Formula & Functional & Distance to the nearest Cu atom (at its lowest site) [Å] & Height above the clean surface's outermost atom (at its lowest site) [Å] & Bader charge (at its lowest site) [e] & Magnitude of its Hirshfeld spin moment (at its lowest site) [μB] \\
\hline
H monomer on Cu(100) & r²SCAN+rVV10 & 1.86 & 0.62 & -0.30 & 0.00 \\